Computed values

Zr2Ag9As5 (space group P21/m) (no spin) was studied in r²SCAN+rVV10, where its ρ equals 8.59 g cm⁻³, its cohesion energy equals 3.79 eV/atom and its DOS at EF equals 0.214 per eV per atom.

Within r2SCAN meta-GGA, trigonal Fe2ScIrO6 (space group #164) is found to have a magnetization allowing for noncollinear spins of 0.00 T and a net magnetization per magnetic atom after relaxation of the spin directions of 0.00 μB.

Within r2SCAN meta-GGA, hexagonal Mn7B3 (space group #186) is found to have a volume of 10.5 Å^3/atom.

Within r²SCAN+U+rVV10, triclinic Bi2Fe2O5 (space group #2) is found to have a ΔEf of -1.39 eV/atom.

monoclinic Na2CoAlO4 (space group #13) was studied in r2SCAN meta-GGA, where its volume equals 9.3 Å^3/atom.

trigonal CaGa2Te4 (space group #164) was studied in r2SCAN meta-GGA, where its volume equals 33.7 Å^3/atom.

Within r2SCAN meta-GGA, orthorhombic Ba2SrGe2 (space group #62) is found to have a ρ of 5.07 g cm⁻³, an energy above the lowest-energy combination of other phases of 49 meV per atom, a cohesion energy of 3.36 eV/atom and a DOS at EF of 0.10 per eV per atom.

Within r2SCAN meta-GGA, monoclinic Ba2WPN5 (space group #11) is found to have a ΔEf of -0.99 eV/atom.

Ba2Sr6Ti5Re3O24 (space group C2/m) was studied in r²SCAN+U, where its G equals 109 GPa and its elastic modulus equals 274 GPa.

hexagonal TiCr4B10 (space group #187) was studied in r2SCAN meta-GGA, where its maximum local moment m_max equals 0.62 μB, its μ0M equals 0.00 T, its spin polarization ratio at the Fermi energy (absolute value) equals 0.00 % and its magnetic energy difference ΔE = E_other − EFM (lowest-energy other order) equals -6 meV per magnetic atom.

Within HSE06 hybrid DFT, orthorhombic MnTi2O6 (space group #60) is found to have a calculated energy band gap of 3.02 eV.

triclinic Li4NbO5 (space group #2) was studied in r2SCAN meta-GGA, where its volume equals 9.3 Å^3/atom.

Within r²SCAN+rVV10, orthorhombic Y2Cu2MgS5 (space group #36) is found to have a ρ of 4.07 g cm⁻³, an energy above the lowest-energy combination of other phases of 43 meV per atom and a cohesion energy of 5.01 eV/atom.

Within r2SCAN meta-GGA, Co4Ge (space group I4/m) is found to have a bulk modulus B0 of 176 GPa.

tetragonal HfNb4N3 (space group #139) was studied in DFT (PBEsol), where its net magnetic moment μ equals 0.00 μ_B/atom.

Within r2SCAN meta-GGA, Zr3N4 (space group Fd-3m) is found to have a ρ of 5.74 g cm⁻³, an energy above the lowest-energy combination of other phases of 43 meV per atom and a cohesion energy of 6.94 eV/atom. As measured, Zr3N4 (cubic (c-Zr3N4), I-43d) has a density of 7.15 g/cm³.